Task: estimate the DFT (r2SCAN) result for a Zn atom (bonded to 4 O; to 5 O without the defect; 2.41 Å from the defect) at an O vacancy holding one H (charge +1; as H on metal; the missing O was bonded to 1 In, 1 Ga and 2 Zn; nearest metals Ga at 2.0 Å, Zn at 2.2 Å, Zn at 2.4 Å, In at 3.0 Å and Ga at 3.1 Å) in amorphous InGaZnO4 (remark: such values missed their lab check; a learned potential made the glass).
Answer: electric quadrupole interaction constant C_Q(⁶⁷Zn) 28.1 MHz and asymmetry parameter of the nuclear quadrupole interaction 0.82

Q: What does r2SCAN+rVV10 give for the etch step (*O)3SiF + CF3(g) → (*O)2SiF• + *OCF3 (CF3• breaking the Si-O back bond, from the O side) on α-cristobalite SiO2(101) at a surface fluorine density of 4.9 nm⁻² (1.63 nm² surface cell) (remark: this method missed its lab check on barriers; semilocal DFT tends to lower or remove radicals' barriers)?
A: The E_a from the adsorbed state is 3.18 eV, the transition-state energy relative to the separated reactants is 2.95 eV and the effective activation energy E_a,eff (largest uphill climb from any state to a later one) is 3.18 eV.

Task: estimate the r2SCAN on HSE06 geometries result for the complex formed by a silicon-site vacancy and an oxygen interstitial defect (V_Si–O_i) in β-Si3N4 (charge +3, spin 1/2, about C1 symmetry, nucleus: N with 1 N at 1.35 Å and 2 Si at 1.79 to 1.89 Å, 1.35 Å from the atom with the most spin).
Answer: ¹⁴N nuclear quadrupole coupling constant 5.11 MHz and Voronoi spin population of the atom 0.233 electrons

Task: estimate the rev-vdW-DF2 result for adsorbed MoCl2 on Si-terminated tetragonal MoSi2(112).
Answer: net atoms-in-molecules (AIM) charge of the adsorbate -0.98 e, ΔΦ upon adsorption (1 adsorbate per 1.24 nm²) 0.24 eV and maximum harmonic vibrational wavenumber of the adsorbate 295 cm-1

Q: What does r2SCAN+rVV10 give for the reaction Al* + 3 F* + 3 C2H6(g) → Al vacancy + Al(C2H5)3(g) + 3 HF(g) at a top Al atom (originally bonded to 5 F) on α-AlF3(01-12) at its fivefold site (1.92 nm² cell) (remark: this method missed its lab check on which materials etch)?
A: The overall energy of reaction per atom etched is 11.96 eV.

Task: estimate the HSE06 (partly with r2SCAN force constants) + T-matrix result for an arsenic-for-oxygen substitution (AsO) in zinc oxide (ZnO) (charge state -1) (remark: not checked against measurements; the defect's scattering is probably a little low; a weak resonance can come from the cell's size).
Answer: phonon frequency at the scattering resonance 2.0 THz

Q: What does HSE06 on r2SCAN+rVV10 geometries give for Al-for-Hf substitution at the (010)-plane 180° ferroelectric domain wall in o-phase (Pca2_1) HfO2 (with the tetragonal pattern reversed and the polar layers in register, which is locally Pbca, at -2% biaxial strain across the polar axis, charge -1, defect at (0, 0, 0) of the non-polar parent's cell, one defect per 52 Å² of wall) (remark: not checked against measurements; uncorrected for its images' field, which can attract the wall)?
A: The defect–wall interaction energy, with attraction counted as positive is 0.021 eV and the absolute difference in defect energy between the two domains is 0.000 eV.

Task: estimate the hybrid DFT (HSE06) result for interstitial Cr in diamond cubic Si (space group Fd-3m) (charge +1, spin 5/2, about Td symmetry, nucleus: Si with 4 Si at 2.36 Å, 6.09 Å from the atom with the most spin, mean of 24 alike) (remark: the isotropic part lacks core polarization).
Answer: ²⁹Si principal hyperfine coupling constant (smallest in magnitude) -0.39 MHz, ²⁹Si hyperfine parameter A_2 (principal values ordered by magnitude) -0.47 MHz and largest-magnitude principal value of the ²⁹Si hyperfine tensor -0.78 MHz

Task: estimate the HSE06 on r2SCAN geometries result for an O atom (bonded to 1 In, 1 Ga and 2 Zn; 3.02 Å from the defect) at interstitial H (charge -1; as a hydroxyl; nearest metals In at 2.5 Å, In at 2.6 Å, In at 2.8 Å, Zn at 2.8 Å and Ga at 3.0 Å) in amorphous In-Ga-Zn oxide (In:Ga:Zn = 1:1:2) (remark: such values missed their lab check; a learned potential made the glass; metals trap two of the electrons, and in HSE06 such forms are almost never as stable as charge +1; includes a lasting rearrangement of the glass).
Answer: ¹⁷O quadrupolar coupling constant C_Q -1.25 MHz

Q: What does r2SCAN+rVV10 give for HfCl4 adsorbed on a full inhibitor layer of acetylacetone (enol) (bound by Hacac → C5H7O2* + ½ H2; 2.7 per nm²), less one molecule per cell, on bare Cu(111) (1.48 nm² cell) (remark: not checked against measurements; its electronic state is in doubt; the inhibitors move aside, over an unknown barrier)?
A: The adsorption energy for molecular (undissociated) adsorption, negative if favorable is -2.30 eV.

Task: estimate the RPBE//rev-vdW-DF2 result for the RuO(OH) adsorbate on Ru(10-11) (remark: the same calculation in rev-vdW-DF2 missed its lab check).
Answer: formation energy relative to Ru(s), H2O(g) and H2(g) 0.20 eV

Q: What does r2SCAN+rVV10 give for the Nb_W defect in freestanding single-layer 2H-WS2 at −2% biaxial strain (remark: depends on the cell's size; a carrier spreads over the cell; not checked against measurements)?
A: The neutral formation energy from bcc Nb and bcc W is -0.44 eV.